Rh4ZnGe2 [P4/mmm] by r2SCAN => ε″ (interband, 0.5 eV) 17, ε″ (interband, 0.75 eV) 14, ε″ (interband, 1 eV) 15, ε″ (interband, 1.25 eV) 16, ε″ (interband, 1.5 eV) 17, ε″ (interband, 2 eV) 15
Y(TeO3)Cl [Pnma] by r2SCAN => average volume per atom 19.6 Å3/atom